Simulation summary

## In₂Mg₂S₅ (R3m, rhombohedral)
HSE06 results
calculated least direct gap: 2.06 eV
calculated band gap with spin-orbit coupling: 1.89 eV

## O'3-NaNiO2 (C2/m)
HSE06 results
calculated band gap: 2.25 eV

## Fe2O(CO3)2 (C2/c)
r2SCAN+U+rVV10 results
electrons per atom (filled shells, Fe 3d): 5.7
band centre from the valence band top (filled shells, Fe 3d): -5.07 eV
electrons per atom (filled shells, C 2p): 1.4
band centre from the valence band top (filled shells, C 2p): -6.31 eV
electrons per atom (filled shells, O 2p): 4.8
band centre from the valence band top (filled shells, O 2p): -3.27 eV

## Li₃KGeS₄ (P1̄, triclinic)
r2SCAN results
band centre from the valence band top (filled shells, S 3p): -1.45 eV

## LaY11 (P6/mmm)
r2SCAN results
elastic constant (C11): 70.7 GPa
elastic constant (C12): 25.1 GPa
elastic constant (C13): 16.0 GPa
elastic constant (C33): 77.0 GPa
elastic constant (C44): 16.8 GPa

## HfSiS (P4/nmm)
r2SCAN results
states at the Fermi level: 0.12 per eV per atom

## Au₂Cu₂Pt (Cmmm, orthorhombic)
r2SCAN results
interband ε2 (0.5 eV): 52
interband ε2 (0.75 eV): 29
interband ε2 (1 eV): 23
interband ε2 (1.25 eV): 18
interband ε2 (1.5 eV): 15
interband ε2 (2 eV): 16

## Ga₄Pd₆La (P6̄m2, hexagonal)
r2SCAN results
interband ε2 (3 eV): 12
interband ε2 (5 eV): 7.2

## diarsenic triselenide (P1̄, triclinic)
r2SCAN+rVV10 results
mean Bader basin volume (As): 23.1 Å³
mean Bader basin volume (Se): 30.8 Å³

## Mo₂Ag₄O₉ (P1̄, triclinic)
r2SCAN results
volume: 13.1 Å³/atom

## TiUAlO₆ (P3̄1c, trigonal)
r2SCAN+U shifted to the HSE06 gap results
refractive index at long wavelengths: 2.17
electronic permittivity: 4.69
refractive index at 589 nm: 2.23
birefringence at long wavelengths: 0.003
birefringence at 589 nm: 0.007
Abbe number: 25

## Zr₂CSe (R3m, rhombohedral)
r2SCAN results
unscreened plasma energy of free electrons: 1.71 eV
least unscreened plasma energy over polarisations: 1.35 eV
lowest plasmon: 19.66 eV
sunlight absorbed by an opaque piece: 53 %
daylight through a 10 nm film: 37 %
width of hyperbolic range: 0.00 eV

## BiHg₂Rb₂ (Immm, orthorhombic)
r2SCAN+rVV10 results
nearest neighbours (Hg–Hg): 3.12 Å
nearest neighbours (Hg–Bi): 3.18 Å
nearest neighbours (Rb–Hg): 3.59 Å

## Ga₃Rb₂ (I4/mmm, tetragonal)
r2SCAN results
distance to the next valence band: 0.48 eV

## CsLiSnBr6 (P312)
HSE06 results
calculated least direct gap: 3.19 eV
calculated band gap with spin-orbit coupling: 3.02 eV
calculated least direct gap with spin-orbit coupling: 3.02 eV

## NbRhO₄ (I4₁md, tetragonal)
r2SCAN results
mean Bader charge (Rh): 1.48 e
mean Bader charge (Nb): 2.85 e
mean Bader charge (O): -1.08 e